DFT results

hybrid DFT (HSE06) gives ordered Hf0.5Zr0.5Se2 (space group I-4m2) (remark: doubtful: the step to a band edge, which was taken from another method's bands, may not hold here) a theoretical smallest direct gap of 0.649 eV.
HSE06@PBE gives ordered CsTa0.5Nb0.5O3 (space group Pmm2) a theoretical smallest direct gap of 4.365 eV.
revPBE gives CuSe (space group P4/nmm) a density of electronic states g(E) within roughly 0.2 eV on either side of the Fermi level of 0.683 states/eV per atom and a ⟨v_F⟩ of 4.422 10⁵ m/s.
DFT-PBEsol predicts that CoNi4Si10 (space group Immm) (-1.2% biaxial strain parallel to (001)) has an a-axis length of 3.754 Å, a unit-cell parameter b of 5.276 Å, a length of lattice vector c of 19.18 Å, a mass density of 5.023 g/cm^3, an average nearest-neighbor distance of 2.297 Å and a minimum distance from Si to its nearest neighbors of 2.292 Å.